DFT results

At the r2SCAN level, Mn impurity at the Σ5 (210)[001] symmetric tilt grain boundary in face-centered cubic Rh (substituting for Rh 1.2 Å from the boundary plane, one solute atom per 0.81 nm²) (remark: this method missed its lab check) shows an energy of the segregated solute minus that of the solute on a substitutional site in bulk Rh of -0.09 eV.